DFT results

formula  symmetry  system  theory  remark  calculated band gap [eV]
cubic CaO3Si perovskite  Pm-3m  -2.25% biaxial strain in the (001) plane, other dimensions held  r2SCANh  -  6.5
Cd2SnGeP2Sb2  C2  -  DFT (r2SCAN)  doubtful: the gap is so narrow that the bands may be crossed or inverted  0.1
LaNbO6Sr2  C2/m  -  hybrid DFT (HSE06)  -  4.7
As6Ca4Cu8GePb  I-42m  -  hybrid DFT (HSE06)  -  0.0
Mo4SSe3Te4  Cm  -  HSE06@PBE  -  1.0
Cu3S3TeV  R3m  -  OFR2  -  0.9
AsMnOSi  Pmma  -  DFT (PBEsol)  not the ground state  0.0
I2KTl  R-3m  -  hybrid DFT (HSE06)  -  3.8